First-principles data

r2SCAN+rVV10 run on Si(100) 2×1 with both atoms of every dimer bearing one H, etch step (*Si)2(*SiH)SiH + F2(g) → (*Si)2SiHF + *SiHF (F2 breaking the Si-Si dimer bond; doped with P; P in place of a subsurface Si, two bonds from the site), periodic surface cell, 1.18 nm² in area finished: difference in zero-point vibrational energy between the product and the separated reactants = 0.09 eV
r2SCAN+rVV10 run on otherwise H-covered Si(001)-2×1 with unrebonded SB steps, reaction CH3* + H* → CH4(g) (recombinative desorption) at two neighbouring atoms of a step's edge (Si-CH3 and Ge-H), 4.73 nm² cell (remark: a state with two lone dangling bonds may have a lower, spin-polarized form; its electronic state is in doubt) finished: difference in zero-point energy between the separated products and the reactant state (products minus reactant) = 0.01 eV